First-principles data

Calculations on a neutral Al-on-Fe antisite in FeAl2 [Fd-3m] (24-atom cell) with LDA yield a density of states within about 0.4 eV of the Fermi level of 0.646 states/eV per atom.
With LDA, we obtain for the point defect Va_{Mo}× in hexagonal Mo₂ZrN₃ [P6₃/mcm] (cell size N_atoms = 36) a density of states within about 0.4 eV of the Fermi level of 0.400 states/eV per atom.